DFT results

formula; symmetry; theory; remark; result; expt.
PdGa(110) grown on Cu(110), fit 3; -; r²SCAN+rVV10; -; "interface separation energy 3.08 J/m²; minimum interfacial distance 2.38 Å; ΔΦ (film relative to the substrate) 0.254 eV"; -
ZrSi(001) grown on TaN(10-10) (P-62m), fit 2; -; r²SCAN+rVV10; -; minimum interfacial distance 2.13 Å; -
Mn6GeSi; P-6m2; r2SCAN meta-GGA; -; enthalpy of formation -0.16 eV per atom; -
bilayer CoPtTe4; -; r²SCAN+rVV10; this method failed a lab check: work of separation; separation work 0.704 J/m²; -
NaF(100) on a cubic ZrO2(111) substrate; -; r²SCAN+rVV10 with HSE06 band edges; -; "VBO (film relative to the substrate) -2.32 eV; CBO (film relative to the substrate) 1.52 eV"; -
Au(111) grown on ZrGeO4(103), fit 3; -; r²SCAN+rVV10; this method failed a lab check: work of separation; interface separation energy 0.741 J/m²; -
Fm-3m Al(111) on P-3m1 BaMg2Sb2(0001); -; r²SCAN+rVV10 with HSE06 band edges; this method failed a lab check: a barrier's change between two metals on one substrate; "Schottky barrier Φn 0.332 eV; Schottky barrier Φp 0.834 eV"; -
trigonal Pr2O3(0001) on a Si(111) substrate, fit 2; -; r²SCAN+rVV10 with HSE06 band edges; 4f levels left out; "VBO (film relative to the substrate) -2.14 eV; CBO (film relative to the substrate) 1.94 eV"; the interface of Si with Pr2O3: valence band offset 1.1 eV (in size, film, epitaxial on Si(001), approximate value), conduction band offset 1.1 eV (Pr2O3's edge is the higher)
Ge/Si1−xGex (x = 0.6875) interface on a (001) Si0.75Ge0.25 substrate; -; HSE06 + spin-orbit coupling; -; "CBO (second layer relative to the first layer) -0.146 eV; VBO (first layer relative to the second layer) 0.334 eV; calculated Eg(first layer) 0.583 eV; calculated Eg(second layer) 0.771 eV"; -
CaZn2As2(0001) on a SrCN2(01-12) substrate; -; r²SCAN+rVV10 with HSE06 band edges; -; "VBO (film relative to the substrate) 2.50 eV; CBO (film relative to the substrate) -0.695 eV"; -
BaPd(010) grown on CoB(110); -; r²SCAN+rVV10; -; "interface separation energy 2.29 J/m²; minimum interfacial distance 2.05 Å; ΔΦ (film relative to the substrate) -3.21 eV"; -
LiF(100) on a MgMoN2(10-14) substrate, fit 2; -; r²SCAN+rVV10 with HSE06 band edges; -; "VBO (film relative to the substrate) -6.69 eV; CBO (film relative to the substrate) 3.88 eV"; -
hexagonal NbN(10-10) grown on tetragonal GeO2(100); -; r²SCAN+rVV10; this method failed a lab check: work of separation; interface separation energy 1.15 J/m²; -
Fm-3m Au(110) on P4mm BaTiO3(110), fit 2; -; r²SCAN+rVV10; this method failed a lab check: work of separation; interface separation energy 0.880 J/m²; -
ZrIr3(100) grown on HfN(100); -; r²SCAN+rVV10; -; "interface separation energy 4.28 J/m²; minimum interfacial distance 2.23 Å; ΔΦ (film relative to the substrate) 2.98 eV"; -
VN(100) grown on Y2GeO5(10-1); -; r²SCAN+rVV10; this method failed a lab check: work of separation; interface separation energy 1.24 J/m²; -